First-principles data

With hybrid DFT (HSE06), we obtain for a silicon vacancy (V_Si) in the vicinity of the Si(110)-SiO2 interface (depth 4.7 Å in Si (interface 1), site coordinated by 4 Si) (remark: one site in one model; shallow levels aren't counted) a charge state of lowest formation energy with E_F at the silicon valence band edge of 0.00 e and a most stable charge state for a Fermi level at the Si conduction-band edge of -2 e.
Calculations on interstitial H near the interface of Si4O5N2 on Si(001) (8.2 Å into the Si from interface 2, bonded to 2 Si at charge +1, bonded to 1 Si at charge -1) with hybrid DFT (HSE06) (remark: one site in one model; shallow levels aren't counted) yield a charge state of lowest formation energy with E_F at the silicon valence band edge of 1 e and a most stable charge state for a Fermi level at the Si conduction-band edge of -1 e.
Calculations on an O vacancy near the interface of HfO2/SiO2 on Si(110) (0.6 Å into the amorphous SiO2 from interface 2, the first interface of SiO2 with HfO2, at a site bonded to 2 Hf + 1 Si) with TASK (remark: one site in one model; shallow levels aren't counted) yield a charge state of lowest formation energy with E_F at the silicon valence band edge of 2 e and a most stable charge state for a Fermi level at the Si conduction-band edge of 0.00 e.
Calculations on a silicon vacancy (V_Si) in the vicinity of the Si(001)-Si3N4 interface (depth 3.8 Å in Si (interface 2), site coordinated by 4 Si) with hybrid DFT (HSE06) (remark: one site in one model; shallow levels aren't counted; includes a wider rearrangement of the stack) yield a charge state of lowest formation energy with E_F at the silicon valence band edge of 0.00 e and a most stable charge state for a Fermi level at the Si conduction-band edge of -1 e.
Calculations on a silicon vacancy (V_Si) in the vicinity of the Si(001)-HfO2 interface (Si side of interface 1 (upper Si(001) face adjoining HfO2), depth 1.7 Å, site with 4 Si neighbors) with DFT (r2SCAN) (remark: one site in one model; shallow levels aren't counted; includes a wider rearrangement of the stack) yield a charge state of lowest formation energy with E_F at the silicon valence band edge of 1 e and a most stable charge state for a Fermi level at the Si conduction-band edge of -1 e.
Calculations on an O vacancy with added F near the Al2O3/Si(001) interface (0.2 Å into the amorphous Al2O3 from interface 1, the upper (001) face of Si against Al2O3) with TASK (remark: one site in one model; shallow levels aren't counted) yield a charge state of lowest formation energy with E_F at the silicon valence band edge of 1 e and a most stable charge state for a Fermi level at the Si conduction-band edge of -1 e.
Calculations on trivalent Si center back-bonded to two Si atoms and one O atom near the interface of Si(001)/SiO2/Hf0.5Zr0.5O2 (in the silicon layer, 0.5 Å away from interface 4 with SiO2, bottom (001) face) with hybrid DFT (HSE06) (remark: one site in one model; shallow levels aren't counted) yield a charge state of lowest formation energy with E_F at the silicon valence band edge of 1 e and a most stable charge state for a Fermi level at the Si conduction-band edge of -1 e.